Calculated properties

According to r2SCAN+rVV10, a surface Hf atom (bonded to 6 O, and to O of the adsorbate; 1.8 Å below the adsorbate-free surface's top heavy atom; one of 2 alike) beside reacted BuPO3H2 (split into C4H10O3P (on Hf) and H (on O)) on surface-hydroxylated m-HfO2(-111) (2.3 OH_t and 2.3 OH_br per nm²) (0.76 nm⁻² coverage) (remark: other products may be lower) has a minimum bond distance r_min(Hf–O) of 2.10 Å, a d_max(Hf–O) of 2.25 Å and a length of the Hf-O bond to the adsorbed species of 2.14 Å.